{"compound": "YSc₂N₃", "space_group": "Immm, no. 71", "method": "PET-OMAD-S (machine-learned potential)", "bulk elastic modulus [GPa]": 188}